- LaPd₆Te₂ in Cm, No. 8, neutral V_Pd (next to 4 La and 8 Pd), 36-atom cell, from the pure elements: optB88-vdW (remark: doubtful: it includes the strain energy of another functional's geometry) defect formation energy 1.14 eV
- Ti₂NbAl₉ in Immm, No. 71, (001) surface plane, 5.7 Å film: r²SCAN ⟨dNN⟩ 2.712 Å, film thickness t from the outermost nuclear positions 3.882 Å, shortest interatomic contact 2.679 Å
- Ba3FeSb2O6 in P-3m1: r²SCAN (remark: not the ground state; doubtful) DOS near EF (about ±0.4 eV) 0.299 states/eV per atom, electron spin polarization in an energy window around EF -33.17 %
- Ti₃VC₂N₂ in P4/mmm, No. 123, Sn_V, 1 in 4: r²SCAN DOS near EF (about ±0.4 eV) 0.398 states/eV per atom
- Hf₃Ta₂Ga₃ in P6₃/mcm, No. 193, Ge_Ga, 1 in 12: r²SCAN DOS near EF (about ±0.4 eV) 0.444 states/eV per atom
- YPd4Sb2 in P42/mnm, neutral Y-on-Sb antisite, 28-atom cell: BLYP DOS near EF (about ±0.4 eV) 0.472 states/eV per atom
- CaCo₂BP in I4mm, No. 107: PBEsol volume 13.0 Å^3/atom
- ScPt3Ga3 in R-3: MACE-MPA-0 (machine-learned potential) (remark: without LO-TO splitting) ω_max(Γ) 217 cm^-1
- InAlO₃ in R3c, No. 161, (112̄0) surface plane, 10.3 Å film: r²SCAN ionization energy 6.83 eV
- La₃P₂S in P3̄m1, No. 164, (112̄0) surface plane, 4.2 Å film: HSE06 work function φ 2.25 eV
- HfWSi in Pnma, No. 62, neutral V_Si, 24-atom cell, from the pure elements: r2SCAN+SOC (remark: doubtful: it includes the strain energy of another functional's geometry) defect formation energy 3.91 eV
- Au₂CuSn in R3m, No. 160, Li_Au (10-fold site), 1 in 16: PET-MAD-S 1.6 (machine-learned potential) substitution energy -0.55 eV